Calculated properties

Task: estimate the RPBE result for Al<sub>3</sub>Sc (L12, Cu3Au structure type), Σ5 (310)[001] symmetric tilt GB, Mo on Al site (one solute per 1.06 nm² of boundary area) (remark: not checked against measurements).
Answer: segregation energy from a substitutional site in bulk Al3Sc (negative if bound) (most stable site) -1.38 eV